Computed values

an O vacancy near the interface of SiO2 on 4H-SiC(1-100), 5.5 Å into the amorphous SiO2 from interface 2, at a site bonded to 2 Si by DFT-HSE06 (remark: one site in one model) -> net spin moment, q = 0 0.00 Bohr magnetons, d(Si–Si), shortest across the vacancy in the 0 charge state 2.48 Å
vacant O site with 2 N occupying 2 adjacent O sites, near the amorphous Al2O3/amorphous InGaZnO4 interface, 1.2 Å into the a-Al2O3 from interface 1 by DFT-HSE06 (remark: one site in one model) -> net spin moment, q = +1 1 Bohr magnetons, highest Hirshfeld atomic spin density, on N, q = +1 0.80 Bohr magnetons